First-principles data

At the DFT (PBE) level, WMoSeTeS₂ [P3m1, #156] (remark: doubtful: it includes the strain energy of another functional's geometry) shows an energy relative to the composition-weighted average of WMoSeTe₃ and WMoSeS₃ in their P3m1 forms of 15.97 meV atom⁻¹.